DFT results

substrate-free Hf0.5Zr0.5O2 film with a thickness of 8 cation layers, cut parallel to the (011) plane of the polar Pca21 crystal, c as the polar axis, Hf layers alternating with Zr layers, 37 Å² surface cell with 3 H2O added to each side and 1 H⁺ removed from the positive side and placed on the negative side; r2SCAN+rVV10 (remark: not checked against measurements); mean Bader charge of H2O bound to no cations (at the polarization's negative face): 0.00 e; average Bader charge of H2O coordinated to 1 cation on the negatively polarized surface: 0.02 e